{"compound": "iron diiodide", "system": "isolated sheet, two layers, parallel, I over a deeper I", "method": "LDA", "magnetization M [μB per atom]": 1.33}
{"compound": "monoclinic Cd2MgO4Zn", "space_group": "No. 8", "system": "1 + 1 superlattice", "method": "PBE", "cell volume per atom [Å3/atom]": 14.5}